DFT results

With isotropic Eliashberg theory in r²SCAN, we obtain for Ni3Sn (space group Pmmn) a superconducting critical temperature Tc (isotropic Migdal–Eliashberg, r2SCAN) of 0.0 K. With isotropic Eliashberg theory in r²SCAN, we obtain for the holmium rhodium germanide HoRh2Ge2 (space group I4/mmm) a superconducting critical temperature Tc (isotropic Migdal–Eliashberg, r2SCAN) of 0.4 K. Calculations on the zirconium tantalum nitride ZrTaN (space group P4/nmm) with isotropic Eliashberg theory in r²SCAN yield a superconducting critical temperature Tc (isotropic Migdal–Eliashberg, r2SCAN) of 1.9 K. Calculations on Zr3In intermetallic (space group Pm-3m) with isotropic Eliashberg theory in r²SCAN yield a superconducting critical temperature Tc (isotropic Migdal–Eliashberg, r2SCAN) of 0.5 K. With isotropic Eliashberg theory in r²SCAN, we obtain for the strontium niobium oxide SrNb7O9 (space group P4/mmm) a superconducting critical temperature Tc (isotropic Migdal–Eliashberg, r2SCAN) of 0.1 K. Calculations on Tm3Os (space group Pnma) with isotropic Eliashberg theory in r²SCAN yield a superconducting critical temperature Tc (isotropic Migdal–Eliashberg, r2SCAN) of 0.2 K. Calculations on the scandium germanide Sc5Ge3 (space group P6_3/mcm) with isotropic Eliashberg theory in r²SCAN yield a superconducting critical temperature Tc (isotropic Migdal–Eliashberg, r2SCAN) of 0.0 K. With isotropic Eliashberg theory in r²SCAN, we obtain for PdSbTe (space group P2_13) a superconducting critical temperature Tc (isotropic Migdal–Eliashberg, r2SCAN) of 0.0 K. Experimentally, PdSbTe (cobaltite type) has a superconducting temperature of 1.2 K (approximate). Calculations on the barium palladium germanide BaPdGe2 (space group Pmmn) with isotropic Eliashberg theory in r²SCAN yield a superconducting critical temperature Tc (isotropic Migdal–Eliashberg, r2SCAN) of 0.1 K. Calculations on the tungsten arsenide WAs2 (space group C2/m) with isotropic Eliashberg theory in r²SCAN yield a superconducting critical temperature Tc (isotropic Migdal–Eliashberg, r2SCAN) of 1.7 K. Calculations on ScZr3 intermetallic (space group P6_3/mmc) with isotropic Eliashberg theory in r²SCAN yield a superconducting critical temperature Tc (isotropic Migdal–Eliashberg, r2SCAN) of 0.6 K.